At the rev-vdW-DF2 level, MoO on Si-precovered (14.8 nm⁻²), Si-terminated Mo$_{3}$Si(110) (1.35 nm² cell) (remark: the surface itself rearranges; an adsorbed state may be short-lived; the layer has a lower arrangement that the search missed) shows a shortest Mo–Si bond length between adsorbate and surface of 2.42 angstrom, a d$_{min}$(Mo_ads-Mo_surf) of 3.22 angstrom, a shortest O–Si bond length between adsorbate and surface of 1.66 angstrom and a d_Mo–O of the adsorbed species of 2.00 angstrom.
According to rev-vdW-DF2, the MoCl$_{5}$ adsorbate on a tetragonal MoSi$_{2}$(112) slab with Si termination and a pre-existing Cl adlayer of 4.8 atoms nm⁻² (1.24 nm² cell) (remark: the surface itself rearranges; the layer rearranges into a higher form than its reference, and a lower one may exist; it may split as it lands) has a shortest Mo–Si bond length between adsorbate and surface of 2.42 angstrom, a d$_{min}$(Mo_ads-Mo_surf) of 3.26 angstrom, a shortest Cl–Si bond length between adsorbate and surface of 2.23 angstrom, a shortest Cl–Mo bond length between adsorbate and surface of 2.55 angstrom and a maximum Mo–Cl bond distance in the adsorbate of 2.51 angstrom.